Simulation summary

| formula | symmetry | system | functional | result |
|---|---|---|---|---|
| InSb3Se6 | R3m | (11-20) surface | r2SCAN+rVV10 | γ_surf 0.48 J/m^2 |
| PrSi | Pnma | (010) surface | r²SCAN | WF 3.09 eV |